| crystal | space group | system | method | remark | result |
|---|---|---|---|---|---|
| YCoAl₂ | Cmcm | - | HSE06 | - | average DOS within approximately ±0.2 eV of the Fermi level 0.531 states/eV per atom |
| SrLaN₄ | C2 | - | HSE06 | - | average DOS within approximately ±0.2 eV of the Fermi level 0.370 states/eV per atom |
| V₂Pd₃ | I4/mmm | - | LDA | - | average DOS within approximately ±0.2 eV of the Fermi level 0.967 states/eV per atom |
| MoTeS₄ | P2/m | (100) biaxial strain, ε = +3% | r2SCAN+rVV10 | - | average DOS within approximately ±0.2 eV of the Fermi level 0.181 states/eV per atom; spin polarization near the Fermi level 99.91 %; max. atomic spin moment ms 1.773 μB; energy difference ΔE with respect to the unstrained lattice 19.84 meV per atom; average in-plane stress (σxx + σyy)/2 (tensile > 0) 4.502 GPa |
| Ti₄Zn | I4/mmm | (100) plane strained biaxially by +2.4%, remaining dimensions unchanged | optB86b-vdW | - | average DOS within approximately ±0.2 eV of the Fermi level 1.388 states/eV per atom |
| Ti3FeAl4 | P4/mmm | on the lattice of Mn3FeAl4 | r2SCAN | doubtful: it relaxed to a cell whose proportions differ from the given one's by over 8% | average DOS within approximately ±0.2 eV of the Fermi level 0.663 states/eV per atom |
| ordered Cd₀.₅Zn₀.₅PbAs₂ | I-4 | - | MS0 | - | average DOS within approximately ±0.2 eV of the Fermi level 0.051 states/eV per atom |
| Sc₂RuIn | P4/mmm | at p = 1.5 GPa | WC | - | average DOS within approximately ±0.2 eV of the Fermi level 0.357 states/eV per atom; average vF 5.431 10⁵ m/s |
| PdZr₂ | I4/mcm | - | LDA | - | average DOS within approximately ±0.2 eV of the Fermi level 1.223 states/eV per atom |
| VAg | P4/nmm | on the lattice of TiAg | HISS | - | average DOS within approximately ±0.2 eV of the Fermi level 0.352 states/eV per atom; spin polarization near the Fermi level 4.56 %; max. atomic spin moment ms 1.365 μB |
| epsilon-FeSi-type NiSi | - | uniaxial strain ∥ [111]: +2.4% | TASK | - | average DOS within approximately ±0.2 eV of the Fermi level 0.291 states/eV per atom |
| BaCa | Fd-3m | - | r2SCAN | doubtful | average DOS within approximately ±0.2 eV of the Fermi level 1.164 states/eV per atom; average vF 2.314 10⁵ m/s |